Calculated properties

the polar Pca2₁ phase of HfO2 with 6.25 cat.% Mg and compensating vacancies on 3.12% of O sites ((111) film at +2% biaxial strain, one quasi-random Hf30Mg2O62 cell, single domain, axis 1 the long one and 3 along the polarization as counted from fluorite) was studied in r2SCAN+rVV10 (remark: not checked against measurements), where its elastic constant C44 equals 72 GPa, its elastic constant C55 equals 64 GPa and its elastic constant C66 equals 94 GPa.
the polar Pca2₁ phase of Hf0.5Zr0.5O2 with 3.12 cat.% Be and compensating vacancies on 1.56% of O sites ((001) film at +2% biaxial strain, one quasi-random Zr16Hf15BeO63 cell, single domain, axis 1 the long one and 3 along the polarization as counted from fluorite) was studied in r2SCAN (remark: not checked against measurements), where its elastic constant C44 equals 79 GPa, its elastic constant C55 equals 54 GPa and its elastic constant C66 equals 89 GPa.
polar orthorhombic (Pca21) Hf0.5Zr0.5O2 with Nb on 6.25% of the cation sites and N on 3.12% of the anion sites (stress-free, one quasi-random Hf15Zr15Nb2O62N2 cell, single domain, axis 1 the long one and 3 along the polarization as counted from fluorite) was studied in PBEsol (remark: not checked against measurements), where its elastic constant C44 equals 85 GPa, its elastic constant C55 equals 86 GPa and its elastic constant C66 equals 124 GPa.
Ti-doped polar orthorhombic ZrO2 (Pca2₁) with Ti on 6.25% of cation sites ((111) film at 0% biaxial strain, one quasi-random Zr30Ti2O64 cell, single domain, axis 1 the long one and 3 along the polarization as counted from fluorite) was studied in PBEsol (remark: not checked against measurements), where its elastic constant C44 equals 78 GPa, its elastic constant C55 equals 75 GPa and its elastic constant C66 equals 116 GPa.
Within LDA, Si-doped polar orthorhombic ZrO2 (Pca2₁) with Si on 6.25% of cation sites ((111) film at -1% biaxial strain, one quasi-random Zr30Si2O64 cell, single domain, axis 1 the long one and 3 along the polarization as counted from fluorite) (remark: not checked against measurements) is found to have an elastic constant C44 of 78 GPa, an elastic constant C55 of 58 GPa and an elastic constant C66 of 105 GPa.
cation–anion codoped Pca2₁ Hf0.5Zr0.5O2 (Sc on 6.25% of cation sites, F on 3.12% of anion sites) (stress-free, one quasi-random Hf15Zr15Sc2O62F2 cell, single domain, axis 1 the long one and 3 along the polarization as counted from fluorite) was studied in LDA (remark: not checked against measurements), where its elastic constant C44 equals 89 GPa, its elastic constant C55 equals 95 GPa and its elastic constant C66 equals 132 GPa.
the polar Pca2₁ phase of Hf0.5Zr0.5O2 with 6.25 cat.% Gd and compensating vacancies on 1.56% of O sites ((001) film at 0% biaxial strain, one quasi-random Hf15Zr15Gd2O63 cell, single domain, axis 1 the long one and 3 along the polarization as counted from fluorite) was studied in r2SCAN (remark: not checked against measurements), where its elastic constant C44 equals 85 GPa, its elastic constant C55 equals 76 GPa and its elastic constant C66 equals 112 GPa.
Zn,Mo-codoped polar orthorhombic ZrO2 (Pca2₁) with 3.12% Zn and 3.12% Mo on the cation sites (stress-free, one quasi-random Zr30ZnMoO64 cell, single domain, axis 1 the long one and 3 along the polarization as counted from fluorite) was studied in HSE06 (remark: not checked against measurements), where its elastic constant C44 equals 79 GPa, its elastic constant C55 equals 60 GPa and its elastic constant C66 equals 96 GPa.
Within r2SCAN+rVV10, polar orthorhombic (Pca21) HfO2 ((011) film at -2% biaxial strain, single domain, axis 1 the long one and 3 along the polarization as counted from fluorite) (remark: not checked against measurements) is found to have an elastic constant C44 of 99 GPa, an elastic constant C55 of 110 GPa and an elastic constant C66 of 154 GPa.
Within PBEsol, polar orthorhombic HfO2 doped with 6.25% Al (cation-site basis) with both compensating (1.56%) and uncompensated (3.12%) vacancies on the O sites (stress-free, one quasi-random Hf30Al2O61 cell, single domain, axis 1 the long one and 3 along the polarization as counted from fluorite) (remark: not checked against measurements) is found to have an elastic constant C44 of 79 GPa, an elastic constant C55 of 74 GPa and an elastic constant C66 of 112 GPa.
the polar Pca2₁ phase of HfO2 with 6.25 cat.% Er and compensating vacancies on 1.56% of O sites ((001) film at +2% biaxial strain, one quasi-random Hf30Er2O63 cell, single domain, axis 1 the long one and 3 along the polarization as counted from fluorite) was studied in PBEsol (remark: not checked against measurements), where its elastic constant C44 equals 80 GPa, its elastic constant C55 equals 63 GPa and its elastic constant C66 equals 98 GPa.
Within r2SCAN+rVV10, the polar Pca2₁ phase of Hf0.5Zr0.5O2 with 18.8 cat.% Fe and compensating vacancies on 4.69% of O sites (stress-free, one quasi-random Hf13Zr13Fe6O61 cell, single domain, axis 1 the long one and 3 along the polarization as counted from fluorite) (remark: not checked against measurements; an electronic state is unsure) is found to have an elastic constant C44 of 69 GPa, an elastic constant C55 of 69 GPa and an elastic constant C66 of 95 GPa.
the polar Pca2₁ phase of Hf0.5Zr0.5O2 with 6.25 cat.% Sr and compensating vacancies on 3.12% of O sites (stress-free, one quasi-random Hf15Zr15Sr2O62 cell, single domain, axis 1 the long one and 3 along the polarization as counted from fluorite) was studied in r2SCAN (remark: not checked against measurements), where its elastic constant C44 equals 85 GPa, its elastic constant C55 equals 71 GPa and its elastic constant C66 equals 100 GPa.
Within PBEsol, polar orthorhombic (Pca21) HfO2 with Ba on 6.25% of the cation sites and compensating vacancies on 3.12% of the O sites ((001) film at 0% biaxial strain, one quasi-random Hf30Ba2O62 cell, single domain, axis 1 the long one and 3 along the polarization as counted from fluorite) (remark: not checked against measurements) is found to have an elastic constant C44 of 85 GPa, an elastic constant C55 of 77 GPa and an elastic constant C66 of 104 GPa.
Within LDA, Si-doped polar orthorhombic HfO2 (Pca2₁) with Si on 6.25% of cation sites ((111) film at +1% biaxial strain, one quasi-random Hf30Si2O64 cell, single domain, axis 1 the long one and 3 along the polarization as counted from fluorite) (remark: not checked against measurements) is found to have an elastic constant C44 of 87 GPa, an elastic constant C55 of 51 GPa and an elastic constant C66 of 102 GPa.
the polar Pca2₁ phase of Hf0.5Zr0.5O2 with 6.25 cat.% Mg and compensating vacancies on 3.12% of O sites (stress-free, one quasi-random Hf15Zr15Mg2O62 cell, single domain, axis 1 the long one and 3 along the polarization as counted from fluorite) was studied in PBEsol (remark: not checked against measurements), where its elastic constant C44 equals 71 GPa, its elastic constant C55 equals 74 GPa and its elastic constant C66 equals 99 GPa.
Sc,V-codoped polar orthorhombic ZrO2 (Pca2₁) with 6.25% Sc and 6.25% V on the cation sites (stress-free, one quasi-random Zr28Sc2V2O64 cell, single domain, axis 1 the long one and 3 along the polarization as counted from fluorite) was studied in PBEsol (remark: not checked against measurements), where its elastic constant C44 equals 67 GPa, its elastic constant C55 equals 54 GPa and its elastic constant C66 equals 86 GPa.
Within LDA, Ce-doped polar orthorhombic HfO2 (Pca2₁) with Ce on 6.25% of cation sites ((111) film at 0% biaxial strain, one quasi-random Hf30Ce2O64 cell, single domain, axis 1 the long one and 3 along the polarization as counted from fluorite) (remark: not checked against measurements) is found to have an elastic constant C44 of 93 GPa, an elastic constant C55 of 95 GPa and an elastic constant C66 of 135 GPa.
Within HSE06, Gd,Ta-codoped polar orthorhombic HfO2 (Pca2₁) with 3.12% Gd and 3.12% Ta on the cation sites (stress-free, one quasi-random Hf30GdTaO64 cell, single domain, axis 1 the long one and 3 along the polarization as counted from fluorite) (remark: not checked against measurements) is found to have an elastic constant C44 of 98 GPa, an elastic constant C55 of 89 GPa and an elastic constant C66 of 133 GPa.
Within PBEsol, Ge,Ti-codoped polar orthorhombic Hf0.5Zr0.5O2 (Pca2₁) with 6.25% Ge and 6.25% Ti on the cation sites (stress-free, one quasi-random Hf14Zr14Ge2Ti2O64 cell, single domain, axis 1 the long one and 3 along the polarization as counted from fluorite) (remark: not checked against measurements) is found to have an elastic constant C44 of 77 GPa, an elastic constant C55 of 57 GPa and an elastic constant C66 of 103 GPa.
Gd,Ge-codoped polar orthorhombic (Pca2_1) ZrO2 with Gd on 6.25% and Ge on 3.12% of the cation sites and compensating vacancies on 1.56% of the O sites (stress-free, one quasi-random Zr29Gd2GeO63 cell, single domain, axis 1 the long one and 3 along the polarization as counted from fluorite) was studied in r2SCAN (remark: not checked against measurements), where its elastic constant C44 equals 68 GPa, its elastic constant C55 equals 59 GPa and its elastic constant C66 equals 97 GPa.
Within LDA, the polar Pca2₁ phase of ZrO2 with 6.25 cat.% Ba and compensating vacancies on 3.12% of O sites ((001) film at -2% biaxial strain, one quasi-random Zr30Ba2O62 cell, single domain, axis 1 the long one and 3 along the polarization as counted from fluorite) (remark: not checked against measurements) is found to have an elastic constant C44 of 85 GPa, an elastic constant C55 of 87 GPa and an elastic constant C66 of 116 GPa.
Ce-doped polar orthorhombic Hf0.5Zr0.5O2 (Pca2₁) with Ce on 12.5% of cation sites ((111) film at 0% biaxial strain, one quasi-random Hf14Zr14Ce4O64 cell, single domain, axis 1 the long one and 3 along the polarization as counted from fluorite) was studied in r2SCAN (remark: not checked against measurements), where its elastic constant C44 equals 83 GPa, its elastic constant C55 equals 76 GPa and its elastic constant C66 equals 112 GPa.
Within HSE06, polar orthorhombic (Pca21) ZrO2 with Al on 12.5% of the cation sites and compensating vacancies on 3.12% of the O sites, with the dopants filling adjacent cation planes in turn, normal to the polar phase's b axis (stress-free, Zr28Al4O62 cell, single domain, axis 1 the long one and 3 along the polarization as counted from fluorite) (remark: not checked against measurements; the polar phase is strongly distorted) is found to have an elastic constant C44 of 59 GPa, an elastic constant C55 of 44 GPa and an elastic constant C66 of 78 GPa.